According to r2SCAN, SrCo4InO7 [Cmc21] has a net spin moment of 0.06 Bohr magnetons per atom.
At the PBE+U level, the strontium vanadium silver oxide SrV2AgO6 [Cmmm] shows a net spin moment of 0.10 Bohr magnetons per atom.
At the LDA level, AuMnC2O6 [R-3] shows a net spin moment of 0.40 Bohr magnetons per atom.
At the PBEsol level, the hafnium titanium vanadium selenide HfTi2VSe8 [Pmmm] shows a net spin moment of 0.09 Bohr magnetons per atom.
According to PBEsol, Ti2Nb2Co5Ni intermetallic [P4/mmm] has a net spin moment of 0.39 Bohr magnetons per atom.
At the PBEsol level, LaScFe4 intermetallic [F-43m] (+3% uniaxial strain along [001]) shows a net spin moment of 1.14 Bohr magnetons per atom.
According to PBE+U, the sodium iron vanadium oxide NaFeVO4 [Cmcm] has a net spin moment of 0.00 Bohr magnetons per atom.
According to PBEsol, Mn3Ni6InGa2 [P-3m1] (+2.4% biaxial strain in the (0001) plane) has a net spin moment of 1.03 Bohr magnetons per atom.
At the PBEsol level, the strontium cobalt phosphide SrCo2P2 [I4/mmm] shows a net spin moment of 0.13 Bohr magnetons per atom.
According to PW91, CoCu2Al [P4mm] has a net spin moment of 0.05 Bohr magnetons per atom.
At the PBEsol level, the indium iron oxide InFeO3 [P63/mmc] (-3% biaxial strain in the (0001) plane) shows a net spin moment of 0.50 Bohr magnetons per atom.
At the PBE level, BFN (Ba2FeNbO6) [P4/mmm] (+3% biaxial strain in the (001) plane) shows a net spin moment of 0.43 Bohr magnetons per atom.